Simulation summary

Compound	Space group	System	Theory	Result
GaAlN$_{2}$	R3m	under uniaxial strain of +1.5% in the [11$\bar{2}$0] direction	PBE0@PBE	theoretical energy gap 4.6 eV
SnGe2Si	Cm	Cm order with 50% unlike pairs	DFT (LDA)	relative energy taking the Cm atomic ordering with 62% unlike-species pairs as zero 9.015 meV/atom